{"formula": "monoclinic Y5CS5", "sg": "C2/m", "xc": "r2SCAN", "mean Bader charge (Y) [e]": 1.91, "mean Bader charge (C) [e]": -2.32, "mean Bader charge (S) [e]": -1.44}
{"formula": "orthorhombic VZn5", "sg": "Cmmm", "xc": "r2SCAN", "mean Bader charge (V) [e]": 0.83, "mean Bader charge (Zn) [e]": -0.17}
{"formula": "monoclinic SnTe5", "sg": "C2/m", "xc": "r2SCAN+rVV10", "mean Bader charge (Sn) [e]": 0.85, "mean Bader charge (Te) [e]": -0.17}
{"formula": "La5Sn3O", "sg": "P63/mcm", "xc": "r2SCAN", "mean Bader charge (La) [e]": 1.37, "mean Bader charge (Sn) [e]": -1.81, "mean Bader charge (O) [e]": -1.44}
{"formula": "orthorhombic Er2ZnS4", "sg": "Pnma", "xc": "r2SCAN", "mean Bader charge (Er) [e]": 2.01, "mean Bader charge (Zn) [e]": 0.95, "mean Bader charge (S) [e]": -1.25}
{"formula": "rhombohedral ScZr2Zn9", "sg": "R-3m", "xc": "r2SCAN", "mean Bader charge (Sc) [e]": 1.51, "mean Bader charge (Zr) [e]": 1.21, "mean Bader charge (Zn) [e]": -0.44}
{"formula": "rhombohedral Bi2ZnRhO6", "sg": "R3", "xc": "r2SCAN", "mean Bader charge (Bi) [e]": 1.98, "mean Bader charge (Zn) [e]": 1.38, "mean Bader charge (Rh) [e]": 1.51, "mean Bader charge (O) [e]": -1.14}
{"formula": "tetragonal BaAg2Sn2", "sg": "I4/mmm", "xc": "r2SCAN", "mean Bader charge (Ba) [e]": 1.30, "mean Bader charge (Ag) [e]": -0.55, "mean Bader charge (Sn) [e]": -0.10}
{"formula": "orthorhombic Ti5Ru6Al", "sg": "Immm", "xc": "r2SCAN", "mean Bader charge (Ti) [e]": 1.46, "mean Bader charge (Ru) [e]": -1.52, "mean Bader charge (Al) [e]": 1.82}
{"formula": "cubic UPt4Au", "sg": "F-43m", "xc": "r2SCAN", "mean Bader charge (U) [e]": 1.92, "mean Bader charge (Pt) [e]": -0.41, "mean Bader charge (Au) [e]": -0.27}
{"formula": "tetragonal BaPd4In2", "sg": "I4/mcm", "xc": "r2SCAN", "mean Bader charge (Ba) [e]": 1.26, "mean Bader charge (Pd) [e]": -0.56, "mean Bader charge (In) [e]": 0.50}
{"formula": "Li2CoSnO4", "sg": "C2", "xc": "r2SCAN+U", "mean Bader charge (Li) [e]": 0.90, "mean Bader charge (Co) [e]": 1.35, "mean Bader charge (Sn) [e]": 2.54, "mean Bader charge (O) [e]": -1.42}
{"formula": "tetragonal Y2Ni4GeAs3", "sg": "P-4m2", "xc": "r2SCAN", "mean Bader charge (Y) [e]": 1.75, "mean Bader charge (Ni) [e]": -0.28, "mean Bader charge (Ge) [e]": -0.17, "mean Bader charge (As) [e]": -0.74}
{"formula": "cubic Ca2La6CoRu", "sg": "Fm-3m", "xc": "r2SCAN", "mean Bader charge (Ca) [e]": 0.58, "mean Bader charge (La) [e]": 0.42, "mean Bader charge (Co) [e]": -1.72, "mean Bader charge (Ru) [e]": -1.94}
{"formula": "RbK2VF6", "sg": "P21/c", "xc": "r2SCAN+U", "mean Bader charge (Rb) [e]": 0.91, "mean Bader charge (K) [e]": 0.90, "mean Bader charge (V) [e]": 2.12, "mean Bader charge (F) [e]": -0.80}
{"formula": "monoclinic K3Na2AgF9", "sg": "C2/m", "xc": "r2SCAN", "mean Bader charge (K) [e]": 0.90, "mean Bader charge (Na) [e]": 0.89, "mean Bader charge (Ag) [e]": 1.73, "mean Bader charge (F) [e]": -0.69}
{"formula": "cubic Cs2CeUSe6", "sg": "Fm-3m", "xc": "r2SCAN+rVV10", "mean Bader charge (Cs) [e]": 0.81, "mean Bader charge (Ce) [e]": 1.83, "mean Bader charge (U) [e]": 2.00, "mean Bader charge (Se) [e]": -0.91}
{"formula": "P4O3S6", "sg": "P21/m", "xc": "r2SCAN+rVV10", "mean Bader charge (P) [e]": 2.32, "mean Bader charge (O) [e]": -1.58, "mean Bader charge (S) [e]": -0.76}
{"formula": "AuGaTe2", "sg": "Pna21", "xc": "r2SCAN+rVV10", "mean Bader charge (Au) [e]": -0.24, "mean Bader charge (Ga) [e]": 0.68, "mean Bader charge (Te) [e]": -0.22}
{"formula": "orthorhombic Sr2PdGe3", "sg": "Fmmm", "xc": "r2SCAN", "mean Bader charge (Sr) [e]": 1.41, "mean Bader charge (Pd) [e]": -0.89, "mean Bader charge (Ge) [e]": -0.64}
{"formula": "TiVRuSn", "sg": "F-43m", "xc": "r2SCAN", "mean Bader charge (Ti) [e]": 1.24, "mean Bader charge (V) [e]": 0.58, "mean Bader charge (Ru) [e]": -1.52, "mean Bader charge (Sn) [e]": -0.29}
{"formula": "BaLa2Ag", "sg": "P4mm", "xc": "r2SCAN", "mean Bader charge (Ba) [e]": 0.88, "mean Bader charge (La) [e]": 0.25, "mean Bader charge (Ag) [e]": -1.38}
{"formula": "rhombohedral ordered Cs0.5Na0.5SrCl3", "sg": "R3", "xc": "r2SCAN+rVV10", "mean Bader charge (Cs) [e]": 0.87, "mean Bader charge (Na) [e]": 0.90, "mean Bader charge (Sr) [e]": 1.63, "mean Bader charge (Cl) [e]": -0.84}
{"formula": "trigonal LiRaGaF6", "sg": "P312", "xc": "r2SCAN", "mean Bader charge (Li) [e]": 0.92, "mean Bader charge (Ra) [e]": 1.81, "mean Bader charge (Ga) [e]": 2.19, "mean Bader charge (F) [e]": -0.82}
{"formula": "monoclinic EuZnB5O10", "sg": "P2_1/c", "xc": "r2SCAN", "mean Bader charge (Eu) [e]": 2.20, "mean Bader charge (Zn) [e]": 1.43, "mean Bader charge (B) [e]": 2.43, "mean Bader charge (O) [e]": -1.58}
{"formula": "hexagonal Hf6PtBi2", "sg": "P-62m", "xc": "r2SCAN", "mean Bader charge (Hf) [e]": 1.01, "mean Bader charge (Pt) [e]": -2.70, "mean Bader charge (Bi) [e]": -1.69}
{"formula": "trigonal YZrSbO6", "sg": "P-31c", "xc": "r2SCAN", "mean Bader charge (Y) [e]": 2.35, "mean Bader charge (Zr) [e]": 2.68, "mean Bader charge (Sb) [e]": 3.06, "mean Bader charge (O) [e]": -1.35}
{"formula": "TlSe-type thallium indium diselenide", "xc": "r2SCAN+rVV10", "mean Bader charge (Tl) [e]": 0.57, "mean Bader charge (In) [e]": 1.12, "mean Bader charge (Se) [e]": -0.85}
{"formula": "Hf2Ti4Ge3N3", "sg": "C2/c", "xc": "r2SCAN", "mean Bader charge (Hf) [e]": 1.72, "mean Bader charge (Ti) [e]": 1.46, "mean Bader charge (Ge) [e]": -1.15, "mean Bader charge (N) [e]": -1.94}
{"formula": "MgRh2P2", "sg": "I4/mmm", "xc": "r2SCAN", "mean Bader charge (Mg) [e]": 1.67, "mean Bader charge (Rh) [e]": -0.46, "mean Bader charge (P) [e]": -0.37}
{"formula": "tetragonal RuPd4Pt15", "sg": "P4/mmm", "xc": "r2SCAN", "mean Bader charge (Ru) [e]": 0.61, "mean Bader charge (Pd) [e]": 0.18, "mean Bader charge (Pt) [e]": -0.09}
{"formula": "cubic Pt (platinum)", "sg": "Im-3m", "xc": "r2SCAN", "mean Bader charge (Pt) [e]": 0.00}